rev-vdW-DF2 predicts that the band of the O-H stretch of hydrogen-bonded OH bonded to two Al (2 modes per cell) at the reacting site after the step O-SiMe3* + TiCl4 → O-TiCl3* + SiMe3Cl (earlier: SiMe3(NMe2) binds at O-H and loses NMe2 as HNMe2) on hydroxylated α-Al2O3(0001), with 15.3 bridging OH per nm² (1.4 nm² cell) (remark: such values missed their lab check in r2SCAN+rVV10; the product may have lower forms) has an intensity-weighted average harmonic wavenumber of 3584 cm⁻¹.
r2SCAN + Landauer transport gives the S-doped Σ5 (310)[001] symmetric tilt grain boundary in bcc W (interstitial, 6.3 solute atoms/nm²) (remark: this method missed its lab check on pure metals' clean boundaries; the solute changed the boundary's structure; may not be converged) a change in specific resistance relative to the clean grain boundary of 1.21 fΩ m², an areal resistance of 2.35 fΩ m², an average electron reflection coefficient of 67.1 % and a Landauer conductance per unit area of 0.2860 ×10¹⁵ S/m².
r2SCAN+rVV10 predicts that Hf0.75Zr0.25O2 (polar orthorhombic Pca2₁) doped with Mg on 3.12% of the cation sublattice and charge-balanced by vacancies on 1.56% of O sites (zero external stress, single Hf23Zr8MgO63 SQS cell, lowest-lying free (unconstrained) switching path found, 32-f.u. cell) (remark: not checked against measurements) has a ΔE_sw (switching barrier) of 52.2 meV per formula unit.
LAK on r2SCAN geometries predicts that an O atom (bonded to 3 Ga; 2.67 Å from the defect) (the lower in coupling of 2 such) at an O vacancy holding two H (charge +2; as one H on metal and a hydroxyl; the missing O was bonded to 3 Ga; nearest metals Ga at 1.8 Å, Ga at 1.8 Å, Ga at 2.5 Å, Ga at 3.3 Å and Ga at 3.4 Å) in amorphous Ga-Zn-O with Ga:Zn = 5:1 (remark: such values missed their lab check; a learned potential made the glass; the sign means little, as η is near 1) has a C_Q(¹⁷O) of -3.34 MHz.